Calculated properties

formula & case & method & remark & result \\
\hline
gas-phase reaction Zr(NEt2)4 → ZrH(NEt2)3 + EtN=CHMe & - & PBE0-D3(BJ) & not checked against measurements; the saddle lies below the separated products & activation enthalpy at 298 K (one step) 165.3 kJ/mol; activation entropy at 298 K and 1 bar (one step) -17 J/(mol K) \\
gas-phase ligand exchange Ru(C2H5)Cp(CO)2 + Si2H6 → RuHCp(CO)2 + CH3CH2SiH2SiH3 & - & r²SCAN-D4//ωB97X-D3(BJ) & not checked against measurements; part of the path wasn't followed, so the barrier may be higher & activation enthalpy at 298 K (from separated reactants, singlet path) 158.5 kJ/mol \\
gas-phase reaction Ti(C5Me5)(OMe)3 + H2O → Ti(C5Me5)(OH)(OMe)2 + MeOH & - & ωB97M-V//PBE0-D3(BJ) & not checked against measurements; the barrier from the reactants' complex may be much higher & activation enthalpy at 298 K (one step, from separated reactants) 15.4 kJ/mol; Gibbs energy of activation at 298 K and 1 bar (one step, from separated reactants) 69 kJ/mol; Gibbs energy of activation at 500 K and 1 bar (one step, from separated reactants) 103 kJ/mol; Gibbs energy of activation at 700 K and 1 bar (one step, from separated reactants) 136 kJ/mol \\
gas-phase reaction SiMe2Cl2 + HF → SiMeFCl2 + CH4 & - & PBE0-D3(BJ) & not checked against measurements; the barrier from the reactants' complex may be much higher & activation enthalpy at 298 K (one step, from separated reactants) 146.2 kJ/mol; activation entropy at 298 K and 1 bar (one step, from separated reactants) -141 J/(mol K) \\
gas-phase reaction SiMe2(NMe2)2 → SiHMe2(NMe2) + MeN=CH2 & - & ωB97M-V//PBE0-D3(BJ) & not checked against measurements & activation enthalpy at 298 K (one step) 327.8 kJ/mol; Gibbs energy of activation at 298 K and 1 bar (one step) 331 kJ/mol; Gibbs energy of activation at 500 K and 1 bar (one step) 332 kJ/mol; Gibbs energy of activation at 700 K and 1 bar (one step) 333 kJ/mol \\
gas-phase reaction HfCpCl3 + Si(OH)(CH3)(OSiH3)2 → Hf(OSi(CH3)(OSiH3)2)Cl3 + CpH & second reactant: a molecular model of a silanol beside a methyl; surface modeled: a low-k organosilicate & r²SCAN-D4//ωB97X-D3(BJ) & not checked against measurements; another of the model's groups binds in the highest saddle, which may lie too low & activation enthalpy at 298 K (from separated reactants, singlet path) 33.7 kJ/mol \\
gas-phase reaction SnCl3(NHEt) → SnCl3(NH2) + C2H4 & - & ωB97M-V//PBE0-D3(BJ) & not checked against measurements & activation enthalpy at 298 K (one step) 300.3 kJ/mol; Gibbs energy of activation at 298 K and 1 bar (one step) 298 kJ/mol; Gibbs energy of activation at 500 K and 1 bar (one step) 297 kJ/mol; Gibbs energy of activation at 700 K and 1 bar (one step) 296 kJ/mol \\
gas-phase reaction CH3CH2OH + Si(OCH3)(OSiH3)3 → CH3OH + Si(OSiH3)3(OCH2CH3) & second reactant: a molecular model of a methoxy group; surface modeled: silica & PBE0-D3(BJ)//ωB97X-D3(BJ) & not checked against measurements & activation enthalpy at 298 K (from separated reactants, singlet path) 63.7 kJ/mol \\